Simulation summary

## InLiCs2Cl6 (Fm-3m)
GW (G0W0@r²SCAN) results
calculated VBM–CBM gap: 5.6 eV

## Y4GaInN6 (C2/m)
PBE0 results
calculated VBM–CBM gap: 2.9 eV